{"formula": "orthorhombic GaB₄P₄Sb", "sg": "Imm2", "xc": "r2SCAN", "unit-cell parameter a [Å]": 3.410, "lattice parameter b [Å]": 3.413, "c [Å]": 24.74, "ρ_calc [g cm⁻³]": 4.136, "avg. NN distance rNN [Å]": 2.062}